Simulation summary

We ran r²SCAN on Ti2NbCo8Al (Fmmm, No. 69) and found that its volume is 11.7 Å³ per atom. When WTa2Al8 (C2/m, No. 12) (-1% uniaxial strain along [001]) is calculated with r²SCAN, the volume is 15.4 Å³ per atom. When CsBe4As3 (P4/mmm) is calculated with M06-SX, the calculated band gap is 1.16 eV. We ran r²SCAN on Pt5GaAs (P4/mmm, No. 123) and found that its volume is 15.8 Å³ per atom. When ZrFe2Ge (Fm-3m, No. 225) is calculated with LDA, the longitudinal speed of sound in a polycrystal is 6.424 km/s, the transverse speed of sound in a polycrystal is 3.485 km/s and the elastic Debye temperature is 496.1 K. We ran r²SCAN on Ti3Pt3Ge2Si (Imm2, No. 44) (+1.6% biaxial strain in the (001) plane, other dimensions held) and found that its calculated smallest direct gap is 1.262 eV. When C22H4F8O2 (P-1, No. 2) (at 2 GPa) is calculated with HSE06+D3(BJ), the calculated smallest direct gap is 2.723 eV. When Ag3CuY4Te8 (P-4, No. 81) (on the lattice of Ag3CuIn4Te8) is calculated with HSE06, the calculated band gap is 2.11 eV. When Ti5AlC2 (P-6m2, No. 187) is calculated with r²SCAN, the density of states within about 0.2 eV of the Fermi level is 0.424 states/eV per atom. We ran HSE06 on FeMn2PtNi4 (Pmmm, No. 47) (remark: not the ground state; doubtful: it relaxed to a cell whose proportions differ from the given one's by over 8%) and found that its net magnetic moment is 1.85 μB per atom. We ran rVV10 on carbon diselenide (P4_2/mnm, No. 136) (remark: doubtful) and found that its hole mass (harmonic mean over directions) is 0.958 m_e. We ran vdW-DF-cx on SbInO3 (Pnma, No. 62) and found that its hole mass (harmonic mean over directions) is 1.923 m_e. We ran GGA-PBEsol on epsilon-iron monosilicide (remark: doubtful: the gap is so narrow that the bands may be crossed or inverted) and found that its calculated band gap is 0.13 eV. As measured, it has a band gap of 0.06 eV (cubic, approximate, below 100 K; gap closes at higher temperature). When MgSc2SiSe6 (R-3) is calculated with LDA, the volume is 21.6 Å³ per atom. We ran r²SCAN on cubic magnesium hexafluorozirconate and found that its calculated band gap is 7.59 eV. When Co4Pt3 (I4/mmm, No. 139) is calculated with LDA, the calculated band gap is 0.00 eV. When Mn2CoIn (F-43m) (-1.2% biaxial strain in the (001) plane) is calculated with SOGGA (remark: doubtful), the density of states within about 0.2 eV of the Fermi level is 0.585 states/eV per atom, the mean Fermi velocity is 1.795 10⁵ m/s, the spin polarisation near the Fermi level is 9.04 % and the largest spin moment on one atom is 3.089 μB. We ran SevenNet-0 (machine-learned potential) on Co5Fe2 (C2/m) and found that its lowest optical phonon at the zone centre (negative if imaginary) is 111.7 cm⁻¹. We ran PET-OMat-S (machine-learned potential) on VCuIn2 (P4/mmm, No. 123) and found that its bulk modulus is 95 GPa. When cubic perovskite strontium ferrate(IV) (spins parallel) is calculated with LDA, the largest spin moment on one atom is 2.495 μB. Experimentally, SrFeO3 (cubic perovskite, Pm-3m) has an ordered moment of 2.7 μB (for Fe, spiral order, near-stoichiometric oxygen). We ran PET-OMat-S (machine-learned potential) on Y3FeInS7 (P6_3, No. 173) and found that its volume is 21.0 Å³ per atom. We ran GGA-PBEsol on Ti2CrIr2NiIn2 (P-4m2, No. 115) (remark: without LO-TO splitting) and found that its highest zone-center phonon frequency is 259 cm⁻¹. We ran LDA on a sheet of InS and found that its ionization potential is 6.59 eV. When BaMg6Li2Au2 (Amm2, No. 38) is calculated with PET-OMAD-S (machine-learned potential), the lowest optical phonon at the zone centre (negative if imaginary) is 43.01 cm⁻¹.